DFT results

| Formula | Space group | System | Functional | Remark | E_surf [J m⁻²] |
|---|---|---|---|---|---|
| tetragonal intermetallic Ta2ReAu(001) | P4/nmm, #129 | - | r²SCAN | - | 1.6 |
| BiNiO3 | R3 | (01-12) surface | r2SCAN+U | may be polar | 0.8 |
| tetragonal Ta2Ru2SnTe (tantalum ruthenium tin telluride) | I-42d, #122 | (114) facet | r²SCAN | may be polar | 2.0 |
| orthorhombic FeCo2Si3 (iron cobalt silicide) | P2_12_12_1, #19 | (210) facet | r²SCAN | - | 2.2 |
| HfZr2Ge | P42/n | (210) surface | r²SCAN | - | 1.9 |
| tetragonal Mn3B (manganese boride) | P4_2/n, #86 | (101) facet | r²SCAN | - | 2.2 |
| rhombohedral VGd2O2Se2(10-17) | R-3m, #166 | - | r²SCAN | perhaps lowered by a distortion | 0.9 |
| tetragonal Ir4LaCsGe2Si2(001) | P4/mmm, #123 | - | PBEsol | - | 0.3 |